Calculated properties

0.5-µm-thick In<sub>4</sub>AsP<sub>3</sub> layer doped at 1 × 10¹⁵ cm⁻³ / band-to-band tunnelling in the simulated diode, from HSE06-matched PBE bands / log10 of the tunnelling current at breakdown -4.68 A/cm²
BaIrGa (P4/nmm), (001) surface / r2SCAN+rVV10 / surface energy 0.26 J/m2